Task: estimate the r2SCAN result for tetragonal Au4Pt5 (I4/mmm).
Answer: net spin moment 0.00 μ_B/atom